derived from r²SCAN, and from the RPA on the lowest face (on RPBE's orbitals, with r²SCAN's relaxation) run on AlSr2Zn2 [Immm] finished: product of shear modulus and interatomic spacing divided by the surface energy in the random phase approximation = 9.4
derived from r²SCAN, and from the RPA on the lowest face (on RPBE's orbitals, with r²SCAN's relaxation) run on Ni2Ta [I4/mmm] finished: product of shear modulus and interatomic spacing divided by the surface energy in the random phase approximation = 7.9
derived from r²SCAN, and from the RPA on the lowest face (on RPBE's orbitals, with r²SCAN's relaxation) run on PdTa [P4/nmm] finished: product of shear modulus and interatomic spacing divided by the surface energy in the random phase approximation = 8.4
derived from r²SCAN, and from the RPA on the lowest face (on RPBE's orbitals, with r²SCAN's relaxation) run on GaTaZn2 [P4/mmm] finished: product of shear modulus and interatomic spacing divided by the surface energy in the random phase approximation = 12.2
derived from r²SCAN, and from the RPA on the lowest face (on RPBE's orbitals, with r²SCAN's relaxation) run on Sr2AgZn [Amm2] finished: product of shear modulus and interatomic spacing divided by the surface energy in the random phase approximation = 7.7
derived from r²SCAN, and from the RPA on the lowest face (on RPBE's orbitals, with r²SCAN's relaxation) run on Ga3LaPd2 [P6/mmm] finished: product of shear modulus and interatomic spacing divided by the surface energy in the random phase approximation = 9.7
derived from r²SCAN, and from the RPA on the lowest face (on RPBE's orbitals, with r²SCAN's relaxation) run on γ-CuTi [P4/nmm] finished: product of shear modulus and interatomic spacing divided by the surface energy in the random phase approximation = 7.68
derived from r²SCAN, and from the RPA on the lowest face (on RPBE's orbitals, with r²SCAN's relaxation) run on AlCu4Y [Cmmm] finished: product of shear modulus and interatomic spacing divided by the surface energy in the random phase approximation = 8.3